First-principles data

compound	functional	shortest N–Ir bond length between adsorbate and surface [Å]	intra-adsorbate C–N bond length [Å]	N–N bond length in the adsorbate [Å]
(CH3)2NNH2/Ir(111) adsorption system	rev-vdW-DF2	2.13	1.48	1.51